Q: What does HSE06 ΔSCF give for a Si atom (bonded to 4 Si at 2.35 to 2.42 Å; 1.3 Å from the defect's centre; 0.5 Å into the Si0.75Ge0.25 from the interface) at an O vacancy (charge 0; 0.6 Å into the amorphous SiO2 from the interface) in a stack of Si0.75Ge0.25(110)/SiO2 heterostructure with the Si0.75Ge0.25 epitaxially strained to Si (remark: atoms' shifts narrowly missed their lab check; one small model of the interface; the frozen core made Si's shifts 12% too large in test molecules)?
A: The defect-induced shift in the Si 2p binding energy of the same atom is -0.65 eV.

Q: What does HSE06 ΔSCF give for a Si atom (bonded to 3 Ge at 2.36 to 2.38 Å and 1 Si at 2.38 Å; 5.5 Å from the defect's centre; 6.0 Å into the Si0.5Ge0.5 from the Si0.5Ge0.5/SiO2 interface at the channel's upper face) at interstitial H (charge +1; 8.1 Å into the Si0.5Ge0.5 from the Si0.5Ge0.5/SiO2 interface at the channel's lower face) in a stack of HfO2/SiO2 on (001) Si0.5Ge0.5 coherently strained to silicon (remark: atoms' shifts narrowly missed their lab check; one small model of the interface; the alloy is an ordered stand-in; includes a wider rearrangement of the stack; atoms move off their sites; the frozen core made Si's shifts 12% too large in test molecules)?
A: The Si 2p XPS peak shift towards higher binding energy from the mean peak position inside defect-free Si0.5Ge0.5 is 0.21 eV.

Task: estimate the r²SCAN ΔSCF on HSE06 geometries result for a Si atom (bonded to 1 H at 1.52 Å, 1 O at 1.65 Å and 2 Si at 2.33 to 2.34 Å; bonded to the added H; 1.3 Å into the Si from the interface) at a regular Si-Si bond with added H and OH (charge 0; 1.0 Å into the Si from the interface) in a stack of N-incorporated SiO2 on Si(001) (remark: atoms' shifts narrowly missed their lab check; one small model of the interface; the frozen core made Si's shifts 12% too large in test molecules).
Answer: binding-energy shift of the Si 2p photoemission line from its mean position in the defect-free Si interior 1.23 eV

Task: estimate the HSE06 ΔSCF result for a Si atom (bonded to 4 N at 1.69 to 1.90 Å; 4.9 Å from the defect's centre; 2.4 Å into the amorphous Si3N4 from the interface) at a Si dangling bond (backed by three N) with Al in place of the Si (charge 0; 1.8 Å into the amorphous Si3N4 from the interface) in a stack of SiO2/Si3N4 (remark: atoms' shifts narrowly missed their lab check; one small model of the interface; the frozen core made Si's shifts 12% too large in test molecules).
Answer: ΔEB(Si 2p) referenced to the average line position inside the a-Si3N4 layer without the defect 1.01 eV

Task: estimate the r²SCAN ΔSCF on HSE06 geometries result for a Si atom (bonded to 1 O at 1.62 Å, 1 F at 1.66 Å and 2 Si at 2.31 to 2.35 Å; bonded to the added F; 1.1 Å into the Si from the interface) at a regular Si-Si bond with added F (charge +1; 0.9 Å into the Si from the interface) in a stack of Si4O5N2/Si(001) stack (remark: atoms' shifts narrowly missed their lab check; one small model of the interface; the frozen core made Si's shifts 12% too large in test molecules).
Answer: binding-energy shift of the Si 2p photoemission line from its mean position in the defect-free Si interior 2.55 eV

Task: estimate the r²SCAN ΔSCF on HSE06 geometries result for a Si atom (bonded to 3 C at 1.75 to 1.80 Å; 3.6 Å from the defect's centre; 1.2 Å into the 4H-SiC from the interface at the Si face (0001) of 4H-SiC) at a C dangling bond (backed by three Si, a C adatom over a second-layer C) with N in place of the C (charge 0; 0.3 Å into the amorphous SiO2 from the interface at the Si face (0001) of 4H-SiC) in a stack of SiO2 on the polar faces of 4H-SiC (remark: atoms' shifts narrowly missed their lab check; one small model of the interface; atoms move off their sites; the frozen core made Si's shifts 12% too large in test molecules).
Answer: defect-induced shift in the Si 2p binding energy of the same atom 0.41 eV

Q: What does r²SCAN ΔSCF on HSE06 geometries give for a Si atom (bonded to 5 O at 1.65 to 1.83 Å; 2.3 Å from the defect's centre; 1.1 Å into the amorphous SiO2 from the interface) at interstitial H (charge +1; 1.5 Å into the amorphous SiO2 from the interface) in a stack of monoclinic HfO2(001) on amorphous SiO2 (remark: atoms' shifts narrowly missed their lab check; one small model of the interface; the frozen core made Si's shifts 12% too large in test molecules)?
A: The defect-induced shift in the Si 2p binding energy of the same atom is 1.24 eV.

Q: What does r²SCAN ΔSCF give for the Ni–S complex (Ni_{i}–S_{Si}) in diamond cubic Si (charge +2, atom: Si with 3 Si at 2.35 to 2.36 Å and 1 S at 2.36 Å, 2.4 Å from the defect) (remark: such values missed their lab check; one k-point can split like atoms by about 0.3 eV; the frozen core may make Si's shifts 10 to 20% too large; less sure, as charge may have moved towards the hole)?
A: The EB(Si 2p) − EB(Si 2p, perfect crystal) is 1.44 eV and the final-state term of the Si 2p CLS (referenced to the defect-free bulk) is -0.06 eV.

Q: What does HSE06 ΔSCF give for a Si atom (bonded to 4 O at 1.56 to 1.66 Å; 3.5 Å from the defect's centre; 0.9 Å into the amorphous SiO2 from the interface) at an O vacancy with 2 Al in place of Hf and Zr beside it (charge +2; 1.2 Å into the orthorhombic Hf0.5Zr0.5O2 from the interface) in a stack of o-Hf0.5Zr0.5O2(100) on a-SiO2 (remark: atoms' shifts narrowly missed their lab check; one small model of the interface; the alloy is an ordered stand-in; the frozen core made Si's shifts 12% too large in test molecules)?
A: The ΔEB(Si 2p) referenced to the average line position inside the a-SiO2 layer without the defect is 0.57 eV.

Task: estimate the r²SCAN ΔSCF on HSE06 geometries result for a Si atom (bonded to 4 Si at 2.36 to 2.60 Å; 2.2 Å from the defect's centre; 7.9 Å into the Si from the other interface) at a Si vacancy (charge -2; 9.3 Å into the Si from the interface) in a stack of Si3N4/Si(001) stack (remark: atoms' shifts narrowly missed their lab check; one small model of the interface; the frozen core made Si's shifts 12% too large in test molecules).
Answer: binding-energy shift of the Si 2p photoemission line from its mean position in the defect-free Si interior -0.88 eV

Task: estimate the PBEsol ΔSCF on HSE06 geometries result for a Si atom (bonded to 1 O at 1.65 Å, 2 Si at 2.32 to 2.35 Å and 1 Sb at 2.63 Å; bonded to the added Sb; 0.6 Å into the Si0.75Ge0.25 from the Si0.75Ge0.25/SiO2 interface at the channel's lower face) at a Si dangling bond (backed by two Ge and one Si) with Sb in place of the Si (charge 0; 0.2 Å into the Si0.75Ge0.25 from the Si0.75Ge0.25/SiO2 interface at the channel's lower face) in a stack of HfO2/SiO2 on (001) Si0.75Ge0.25 coherently strained to silicon (remark: atoms' shifts narrowly missed their lab check; one small model of the interface; the alloy is an ordered stand-in; the frozen core made Si's shifts 12% too large in test molecules).
Answer: defect-induced shift in the Si 2p binding energy of the same atom -0.01 eV, initial-state component of the Si 2p CLS vs. the same atom in the defect-free cell 0.07 eV and screening part of the defect-induced Si 2p core-level shift (same atom, with vs. without the defect) -0.08 eV

Task: estimate the r²SCAN ΔSCF on HSE06 geometries result for a Si atom (bonded to 4 O at 1.60 to 1.62 Å; 3.4 Å from the defect's centre; 4.1 Å into the amorphous SiO2 from the interface) at interstitial H (charge +1; 3.3 Å into the amorphous SiO2 from the interface) in a stack of non-crystalline Al2O3 layer over a non-crystalline SiO2 underlayer (remark: atoms' shifts narrowly missed their lab check; one small model of the interface; the frozen core made Si's shifts 12% too large in test molecules).
Answer: defect-induced shift in the Si 2p binding energy of the same atom 0.90 eV

Task: estimate the PBEsol ΔSCF on r²SCAN geometries result for the Zr–Si complex (Zr_{Y}–Si_{Y}) in cubic Y2O3 (charge -2, on the Y site with 6 O at 2.25 to 2.33 Å and the Y site with 6 O at 2.28 Å, atom: Si with 2 O at 1.77 to 1.81 Å, part of the defect) (remark: such values missed their lab check; the frozen core may make Si's shifts 10 to 20% too large).
Answer: Si 2p BE shift referenced to the silicon-on-yttrium defect with charge +1 -3.70 eV

Q: What does HSE06 ΔSCF give for a Si atom (bonded to 3 O at 1.62 to 1.65 Å and 1 Si at 2.36 Å; 1.2 Å from the defect's centre; 5.0 Å into the amorphous SiO2 from the interface at the N face (000-1) of GaN) at an O vacancy (charge 0; 4.1 Å into the amorphous SiO2 from the interface at the N face (000-1) of GaN) in a stack of SiO2 on the polar faces of GaN (remark: atoms' shifts narrowly missed their lab check; one small model of the interface; the frozen core made Si's shifts 12% too large in test molecules)?
A: The ΔEB(Si 2p) referenced to the average line position inside the a-SiO2 layer without the defect is -0.89 eV.

Task: estimate the r²SCAN ΔSCF result for the C–Ga complex (C_{i}–Ga_{Si}) in 4H-SiC (4H polytype, charge -1, on the Si site with 4 C at 1.88 to 1.89 Å and the C site with 4 Si at 1.88 to 1.90 Å, atom: Si with 5 C at 1.86 to 1.94 Å, 1.9 Å from the defect) (remark: such values missed their lab check; the frozen core may make Si's shifts 10 to 20% too large).
Answer: Si 2p binding energy shift with respect to the corresponding site in the pristine bulk -0.65 eV, Si 2p binding energy minus its site-averaged value in the defect-free lattice -0.63 eV, initial-state contribution to the Si 2p core-level shift relative to the same site in the perfect crystal -0.59 eV and final-state relaxation contribution to the Si 2p BE shift from the perfect-lattice value at the same site -0.06 eV

Task: estimate the PBEsol ΔSCF on HSE06 geometries result for a Si atom (bonded to 1 H at 1.45 Å and 3 O at 1.61 to 1.71 Å; bonded to the added H; 1.2 Å into the amorphous SiO2 from the SiO2/Hf0.5Zr0.5O2 interface nearest the channel's lower face) at interstitial H (charge -1; 2.2 Å into the amorphous SiO2 from the SiO2/Hf0.5Zr0.5O2 interface nearest the channel's lower face) in a stack of Hf0.5Zr0.5O2/SiO2 on a (001)-oriented silicon substrate (remark: atoms' shifts narrowly missed their lab check; one small model of the interface; the frozen core made Si's shifts 12% too large in test molecules).
Answer: defect-induced shift in the Si 2p binding energy of the same atom -1.04 eV, initial-state component of the Si 2p CLS vs. the same atom in the defect-free cell -1.00 eV and screening part of the defect-induced Si 2p core-level shift (same atom, with vs. without the defect) -0.04 eV